## clean Ge(001)-2×1, reaction Bi (second layer) + Ge (top layer) → Bi (top layer) + Ge (second layer) (direct exchange between the top two layers; the two bonded atoms swap places directly, with no adatom or vacancy to help), 2.56 nm² cell
HSE06-D3(BJ)//r2SCAN+rVV10 results
remark: not checked against measurements
reaction energy ΔE: -0.96 eV

## B interstitial in a-Ru37Ta37N26, relaxed from the largest voids, site-averaged
r2SCAN results
remark: a learned potential made the glass
B Bader charge in the transition state for the lowest-barrier migration hop: 0.58 e
Bader atomic volume of B at the saddle point of the lowest-barrier jump: 7.0 Å3
on-site magnetic moment of boron at the saddle point of the lowest-activation-energy hop: 0 μ_B
nearest-neighbour distance of B at the saddle point of the lowest-barrier hop: 1.42 Å

## anatase TiO2 in I41/amd, Br migration by the interstitial mechanism, path: the lowest for long-range travel, charge +1
HSE06 results
remark: not checked against measurements
lowest principal component of the activation elastic dipole tensor, transition state minus the orientation average of the ground state (positive if the crystal expands): -8.0 eV
middle principal value of the elastic dipole difference between the transition state and the orientational average of the ground state, positive for expansion: 0.9 eV
highest principal value of the activation elastic dipole tensor (saddle point minus orientation-averaged ground state, positive for expansion): 18.8 eV

## quartz-type germanium dioxide, complex of yttrium replacing germanium and hydrogen at an interstitial site, q = +1, S = 1/2, approximately C1 symmetry
DD-PBE0 on HSE06 geometries results
remark: a lower, rearranged state exists
spin population summed over all Ge atoms: -0.01 electrons
spin population summed over all H atoms: 0.00 electrons
spin population summed over all O atoms: 1.01 electrons
spin population summed over all Y atoms: 0.00 electrons

## GaSb in F-43m, recoiling Sb atom, bonded to 4 Ga, 144-atom cell at 0 K, kicked about 3° off [100], 52° from pointing at a bonded neighbour, on a line that passes 2.0 Å from the Ga atom 4.7 Å ahead
r2SCAN molecular dynamics results
remark: not checked against measurements
total formation energy of the relaxed defects left by a recoil of 14.3 eV: 6.71 eV

## diffusion of the interstitial O along the coincidence interface of tetragonal MoSi2(110) with Ru(0001), matched at 7:19 surface cells, rotated by 4.2°, Ru strained by 1.6% and 1.3%
PBEsol results
remark: the same calculation in r2SCAN missed its lab check; an idealized interface
diffusion barrier along [-111]: 1.21 eV
migration activation energy in-plane, at right angles to [-111]: 1.21 eV
excess migration barrier over bulk for the easiest direction: 0.34 eV
migration barrier in the easiest direction minus the bulk's, plus the segregation energy: -1.16 eV

## c-boron nitride, interstitial chromium (Cr(i)) diffusion, path: the lowest for long-range travel, charge +2
PBEsol results
remark: not checked against measurements
lowest principal component of the activation elastic dipole tensor, transition state minus the orientation average of the ground state (positive if the crystal expands): -19.9 eV
middle principal value of the elastic dipole difference between the transition state and the orientational average of the ground state, positive for expansion: -5.0 eV
highest principal value of the activation elastic dipole tensor (saddle point minus orientation-averaged ground state, positive for expansion): 33.5 eV

## amorphous Zr2Al2O7, reaction Zr-O + NH3 → Zr-NH2 + H-O of one molecule with one Zr-O bond, at one 2.17 Å bond picked as typical, with the attacked Zr bonded to 7 O, and the leaving O to 1 Al and 2 Zr at angles of 97° and 107° to the bond
r2SCAN+rVV10 results
remark: this method missed its lab check on reaction energies; a learned potential made the glass; other bonds change too; the search is unsure in glasses with a metal; the attacked bond doesn't fully break
ΔG_rxn (25 °C, each gas at 1 bar): 3.11 eV
ΔG_rxn (400 °C, each gas at 1 bar): 3.76 eV
ΔG_rxn (900 °C, each gas at 1 bar): 4.59 eV

## amorphous In-Ga oxide (In:Ga = 1:2), Ga atom (bonded to 4 O at 1.83 to 1.87 Å), defect-free, quenched sample 5
LAK on r2SCAN geometries results
remark: such values missed their lab check; a learned potential made the glass
⁷¹Ga QCC (C_Q): 26.3 MHz

## 5-layer stack of InSe in AbbA BccB CaaC BccB CaaC stacking, stacking listed bottom to top, anions in uppercase
r2SCAN+rVV10 results
remark: not checked against measurements
valence band edge position E_V relative to E_vac above the slab (at 0.09 of the path from Γ to M): -5.675 eV
VBM weight on layer 1 from the bottom: 10 %
VBM weight on layer 2 from the bottom: 24 %
VBM weight on layer 3 from the bottom: 31 %
VBM weight on layer 4 from the bottom: 25 %
VBM weight on layer 5 from the bottom: 10 %

## a-Si2N2O surface model with a mixed termination of NH2 at 1.7/nm², OH at 3.4/nm² and NH at 3.4/nm², band of the Si-O stretch of OH bonded to Si (the higher in wavenumber of 2 such; 3 modes per cell), lateral cell size 1.2 nm²
PBEsol results
remark: one small patch, and a learned potential made the glass
average interatomic distance in the bonds that stretch: 1.633 Å

## the reaction Si2H6* → 2 SiH3* on Si-terminated IrSi(011) (axes b < a < c) precovered with 2.5 CH2CHCH2 per nm², 1.57 nm² cell
optB88-vdW//rev-vdW-DF2 results
remark: the same calculation in rev-vdW-DF2 missed its lab check on clean surfaces' barriers; the path may rise further; any barrier to entering the layer is left out; only an estimate, as no saddle converged
transition-state level on the energy profile, with the gas-phase reactant as zero: -0.08 eV